First-principles data

Hf2Zr3N5 (space group R-3m), O substituting for N (site 3 of 3), 6.67% O / GGA-PBEsol / N(E) within ~0.4 eV of E_F: 0.318 states/eV per atom